Simulation summary

| Compound | Space group | System | Theory | Remark | Result |
|---|---|---|---|---|---|
| AgOPS3Zn | P1, no. 1 | - | GGA-PBEsol | doubtful | harmonic average of the effective mass of holes over crystal directions 1.308 m₀ |
| F6GeTl2(11-20) | P-3m1, no. 164 | film 5.8 angstroms in thickness | DFT-LDA | doubtful: it includes the strain energy of another functional's geometry | surface energy σ 0.36 J/m^2 |
| BaMnP(100) | P4/nmm, no. 129 | film 9.4 angstroms in thickness | r²SCAN | doubtful: it includes the strain energy of another functional's geometry | surface energy σ 0.85 J/m^2 |
| Sc2N | P63mc | (11-20) surface, 9.6 Å film | GGA-PBEsol | - | electronic density of states near the Fermi level (within about 0.2 eV) 0.938 states/eV per atom |